## Ca2Co2Cu (space group Immm)
HSE06 results
net magnetic moment: 0.65 μB per atom

## MgZn2-type Os2Pu
PBEsol results
net magnetic moment: 1.47 μB per atom

## hexagonal CuCo3CaB (space group P6/mmm, no. 191)
r2SCAN results
net magnetic moment: 0.46 μB per atom

## orthorhombic TiMoZrHfO8 (space group P222, no. 16), under uniaxial strain of -0.8% in the [010] direction
mTASK results
net magnetic moment: 0.17 μB per atom

## orthorhombic Ru2PuSi2 (space group Fmmm, no. 69), under biaxial strain of +3.6% in the (001) plane
r2SCAN results
remark: not the ground state
net magnetic moment: 0.03 μB per atom

## orthorhombic VNb3O8 (space group Pmmm, no. 47)
LDA results
net magnetic moment: 0.20 μB per atom

## tetragonal AlGaCo4Ti2 (space group P4/mmm, no. 123)
LDA results
net magnetic moment: 0.11 μB per atom

## orthorhombic Ni4Au5Pd (space group Cmmm, no. 65)
r2SCAN+rVV10 results
net magnetic moment: 0.29 μB per atom